hexagonal lanthanum oxysulphide in #164, metal: Al / DFT-r2SCAN / cathodic limit vs. Al: 0.05 V / theoretical Al capacity of the first reduction plateau: 392 mAh/g